Simulation summary

Ni2PtPdFe2Co2 (space group P2/m, no. 10) by HSE06 (remark: doubtful: it includes the strain energy of another functional's geometry) => ΔE_mix vs. P2/m CoFePdNi and P2/m CoFePtNi -0.906 meV/atom